DFT results

VGaO4 (Cmcm) by PBEsol+DMFT → maximum long-time d-shell magnetic moment in the paramagnetic phase 0.000 μB, largest equal-time local magnetic moment of any d shell 1.474 μB